* YLa₂Ge in P4/mmm: HSE06 elastic Debye temperature 233.0 K
* CaCsSb in P4/nmm: GGA-PBEsol elastic Debye temperature 149.7 K
* Cd₇Se₂Te₅ in C2/m: GGA-PBEsol elastic Debye temperature 207.7 K
* Rb6H4IBr in C2/m: HSE06 elastic Debye temperature 152.8 K
* MoAs₂ in C2/m, at a pressure of 5 GPa: GGA-PBEsol elastic Debye temperature 457.8 K
* NaCd2GaO4 in I-42m: GGA-PBEsol elastic Debye temperature 270.6 K
* ZnHg₂MgTe₂S₂ in Fmm2: BEEF-vdW elastic Debye temperature 163.8 K
* Ru₃Ta₅ in Cmmm: HSE06 elastic Debye temperature 365.8 K
* In₂AlYN₄ in P-42m: GGA-PBEsol elastic Debye temperature 396.2 K
* Sn₂Tl₂S₃ in C2/m: PET-MAD-S 1.6 (machine-learned potential) elastic Debye temperature 161.2 K
* HgCd₂Se₂S in Cm: PET-OMAD-S (machine-learned potential) elastic Debye temperature 168.5 K
* RbCs₂SbF₆ in R3: GGA-PBEsol elastic Debye temperature 154.3 K
* Ba₄N₂HBr in R-3m: GGA-PBEsol elastic Debye temperature 215.9 K
* AlPtPd₂ in P4/mmm: HSE06 elastic Debye temperature 305.0 K
* Mo₂WNb in F-43m: GGA-PBEsol elastic Debye temperature 410.6 K
* AlGa₂IrSc₃Ge₂ in Amm2: GGA-PBEsol elastic Debye temperature 424.2 K